Simulation summary

According to r²SCAN, WHfNbO6 [P312] (remark: doubtful: the cells may be in different spin or electronic states, so their differences needn't come from the stated change) has a lowest optical-branch frequency at the BZ center (negative for an imaginary mode) of -88.59 cm⁻¹.